Computed values

With revPBE, we obtain for pyrite-type RhSe2 (Pa-3) a spin moment of rhodium of 0.00 μ_B.

With rVV10, we obtain for Heusler Rh2MnSn a spin moment of rhodium of 0.00 μ_B and a spin moment of manganese of 3.70 μ_B.

With rVV10, we obtain for Rh2Si (Pnma) a spin moment of rhodium of 0.00 μ_B.

With BLYP, we obtain for Heusler Rh2MnGe a spin moment of rhodium of 0.00 μ_B and a spin moment of manganese of 3.61 μ_B.